{"formula": "near-interface Hf_Zn plus H in an a-HfO2/a-InGaZn4O7 stack", "case": "d_int = 2.1 Å (in a-InGaZn4O7, from interface #1)", "xc": "r²SCAN", "remark": "one site in one model; shallow levels aren't counted", "charge state stable throughout the band gap of amorphous InGaZn4O7 [e]": 3}
{"formula": "interstitial H near the a-Al2O3/a-InGaZn4O7 interface", "case": "on the a-InGaZn4O7 side, 6.9 Å from interface 2, bonds: 1 O at charge +1, 1 In and 1 Zn at charge -1", "xc": "r²SCAN", "remark": "one site in one model; shallow levels aren't counted; includes a wider rearrangement of the stack", "charge state stable throughout the band gap of amorphous InGaZn4O7 [e]": 1}